Simulation summary

In experiments on unstrained WO3 (P21/c), the smallest direct gap is 3.5 eV (direct optical gap, photoelectrochemical). HSE06@PBE predicts that WO3 (P-421m) (+2.4% biaxial strain in the (001) plane) has a calculated smallest direct gap of 3.327 eV. MS2 gives In2GaAlO6 (P-6m2) (+3.6% biaxial strain in the (0001) plane) a calculated smallest direct gap of 2.140 eV. GGA-PBEsol gives K3Cl2Br (P-6m2) (on the lattice of Rb3Cl2Br) a calculated smallest direct gap of 3.917 eV. GW (G0W0@PBE) gives HfSn3O8 (P-42m) a calculated smallest direct gap of 3.003 eV. PBE+D3(BJ) gives WMoSe2Te2 (P-6m2) (+2.4% biaxial strain in the (0001) plane) a calculated smallest direct gap of 0.630 eV. GW (G0W0@PBE) gives HfGeO4 (Cmmm) a calculated smallest direct gap of 3.523 eV. In the lab, unstrained CdGa2Se4 (thiogallate, I-4) shows a smallest direct gap of 2.32 eV (300 K, allowed transition, optical). PBE+D3 predicts that defect chalcopyrite CdGa2Se4 (-0.75% biaxial strain in the (110) plane) has a calculated smallest direct gap of 1.450 eV. r2SCAN+D4 predicts that Bi3InS3Se3 (R3m) has a calculated smallest direct gap of 0.742 eV.